Simulation summary

spinel magnesium gallate in Fd-3m / r2SCAN / K_0: 186 GPa [experiment: bulk modulus 192 GPa (spinel, derived from measured elastic constants)]
RhAsSe in R3 / r²SCAN+rVV10 / calculated density: 8.10 g/cc / energy relative to competing phases: 21 meV per atom / cohesive energy: 4.52 eV/atom [experiment: RhAsSe (pyrite-type derivative): density 8.16 g/cm³ (298 K, X-ray density)]
SrPt3O6 in C2/m, (10-1) surface plane / r2SCAN / surface formation energy: 0.31 J m-2
FeRh3 in Pm-3m / r2SCAN / shear modulus: 124 GPa / Young's modulus (Y): 319 GPa